{"compound": "a-Si3N4 with an areal density of 4.3 per nm² for NH2 and 4.3 per nm² for NH", "system": "pyrrole adsorbed, surface cell area 1.16 nm²", "method": "optB88-vdW//r2SCAN+rVV10", "remark": "not checked against measurements; one patch of a glass that a learned potential made; the slab has a lower form", "ΔE_ads for the molecularly adsorbed state (negative = stable) [eV]": -0.82}
{"compound": "Cu (111), bare", "system": "RuO4 adsorbed on a full inhibitor layer of hexafluoroacetylacetone (enol) (bound by Hhfac → C5HO2F6* + ½ H2; 2.7 per nm²), less one molecule per cell,, surface cell area 1.48 nm²", "method": "rev-vdW-DF2//r2SCAN+rVV10", "remark": "not checked against measurements", "ΔE_ads for the molecularly adsorbed state (negative = stable) [eV]": -2.63}
{"compound": "Mo (110), bare", "system": "MoCl5 adsorbed on a full inhibitor layer of methanesulfonic acid (bound by MeSO3H → CH3SO3* + ½ H2; 5.9 per nm²), less one molecule per cell,, surface cell area 1.54 nm²", "method": "optB88-vdW//r2SCAN+rVV10", "remark": "not checked against measurements; the adsorbed precursor is ionized, so this holds only at about one per cell; the reference layer relaxed to a lower form", "ΔE_ads for the molecularly adsorbed state (negative = stable) [eV]": -2.69}
{"compound": "dried amorphous SiO2, with strained, exposed Si and 1.4 free OH per nm²", "system": "B2H6 adsorbed, 1.45 nm² cell", "method": "rev-vdW-DF2//r2SCAN+rVV10", "remark": "not checked against measurements; one patch of a glass that a learned potential made; the slab has a lower form", "ΔE_ads for the molecularly adsorbed state (negative = stable) [eV]": -0.39}
{"compound": "OH-terminated amorphous Al2O3 (7.2 OH nm⁻²)", "system": "HfCl4 adsorbed on a full inhibitor layer of acetic acid (bound by AcOH + OH* → C2H3O2* + H2O; 5.4 per nm²), surface cell area 1.11 nm²", "method": "HSE06-D3(BJ)//r2SCAN+rVV10", "remark": "not checked against measurements; includes a rearrangement of the surface; one patch of a glass that a learned potential made; the reference layer relaxed to a lower form; the slab has a lower form", "ΔE_ads for the molecularly adsorbed state (negative = stable) [eV]": -1.84}
{"compound": "Ru (0001), bare", "system": "tricarbonyl(1,3-cyclohexadiene)ruthenium adsorbed on a full inhibitor layer of pyridine (bound by pyridine → pyridine*; 2.5 per nm²), less one molecule per cell,, surface cell area 1.57 nm²", "method": "r2SCAN+rVV10", "remark": "not checked against measurements", "ΔE_ads for the molecularly adsorbed state (negative = stable) [eV]": -4.01}
{"compound": "bare TiN(100)", "system": "bis(ethylbenzene)molybdenum adsorbed on a full inhibitor layer of pyridine (bound by pyridine → C5H4N* + ½ H2; 4.5 per nm²), 1.78 nm² cell", "method": "rev-vdW-DF2//r2SCAN+rVV10", "remark": "not checked against measurements; a structure isn't fully relaxed; its electronic state is in doubt", "ΔE_ads for the molecularly adsorbed state (negative = stable) [eV]": -0.59}
{"compound": "W (110), bare", "system": "(cyclopentadienyl)trimethoxohafnium adsorbed on a full inhibitor layer of aniline (bound by aniline → C6H6N* + ½ H2; 2.0 per nm²), less one molecule per cell,, surface cell area 1.48 nm²", "method": "r2SCAN+rVV10", "remark": "not checked against measurements", "ΔE_ads for the molecularly adsorbed state (negative = stable) [eV]": -3.08}
{"compound": "amorphous HfO2 with 6.7 OH per nm²", "system": "HfCl4 adsorbed on a full inhibitor layer of bis(dimethylamino)dimethylsilane (bound by SiMe2(NMe2)2 + H* → SiC4H12N* + C2H7N; 1.7 per nm²), less one molecule per cell,, 1.19 nm² cell", "method": "optB88-vdW//r2SCAN+rVV10", "remark": "not checked against measurements; one patch of a glass that a learned potential made", "ΔE_ads for the molecularly adsorbed state (negative = stable) [eV]": -2.05}